Calculated properties

crystal	space group	system	theory	V/N [Å³ per atom]
trigonal zinc silicon nitride	P3m1	(0001) biaxial strain, ε = +2.4%	DFT (LDA)	10.5